BaRuSb [P4/nmm] | DFT (LDA) (remark: doubtful: it includes the strain energy of another functional's geometry) | ΔH_f: -0.5 eV atom⁻¹
Hf2Zr2CN3 [P4/mmm] | r2SCAN-L | ΔH_f: -1.7 eV atom⁻¹
MgPb2Sn2Te5 [Imm2] | MACE-MPA-0 (machine-learned potential) | ΔH_f: -0.4 eV atom⁻¹
PdPt3Se4 [C2/m] | rev-vdW-DF2 (remark: doubtful: it includes the strain energy of another functional's geometry) | ΔH_f: -0.1 eV atom⁻¹
SrZrSb [I4/mmm] | DFT-HSE06 | ΔH_f: -0.8 eV atom⁻¹
gallium nitride [P42/mnm] | PET-OMat-S (machine-learned potential) | ΔH_f: -0.5 eV atom⁻¹; vs measured: GaN (P63mc): formation enthalpy = -37.7 kcal/mol (N2 equilibrium pressure)
Pt3S2Se2Te2 [Cm] | DFT-HSE06 (remark: doubtful: it includes the strain energy of another functional's geometry) | ΔH_f: -0.4 eV atom⁻¹
ordered GaP0.75Sb0.25 [I-42m] | PBEsol+D3(BJ) | ΔH_f: -0.2 eV atom⁻¹
YHfNbO6 [P-31c] | SevenNet-0 (machine-learned potential) | ΔH_f: -3.2 eV atom⁻¹
Ta2NbWAg2 [Cmmm] | DFT-r2SCAN | ΔH_f: 0.3 eV atom⁻¹
LaInSe2 [R3m] | DFT-HSE06 | ΔH_f: -1.5 eV atom⁻¹
ZrTi2O6 [Cm] | DFT-r2SCAN | ΔH_f: -3.4 eV atom⁻¹